Calculated properties

Q: What does transition-state theory on optB88-vdW//r²SCAN+rVV10 (no better than guessing on published processes) give for the initial uptake of Mo(CO)6 after the inhibitor aniline (100 Pa; a layer with a one-molecule gap in each cell wherever it stays) on adsorbate-free Mo(110) against non-crystalline Si3N4 with 4.3 NH2 and 4.3 NH per square nanometre (precursor partial pressure 10 Pa) (remark: r2SCAN+rVV10 missed its lab check on sticking probabilities; first steps on ideal surfaces, not a film's selectivity; one patch of a glass that a learned potential made; the slab has a lower form; this approach missed its lab check on selectivity; uptake on Mo(110) may be too high)?
A: The log10(R_Mo(110)/R_Si3N4) for uptake at 150 °C is 10.4, the log10(R_Mo(110)/R_Si3N4) for uptake at 250 °C is 9.2 and the log10(R_Mo(110)/R_Si3N4) for uptake at 350 °C is 8.4.